Within DFT-PBEsol, PdCo$_3$SiGe$_3$ (space group Cm) is found to have an atomic volume of 13.3 Å3/atom. Sr$_3$NiSb$_2$O$_9$ (space group P-3m1) was studied in DFT (r2SCAN), where its atomic volume equals 12.7 Å3/atom.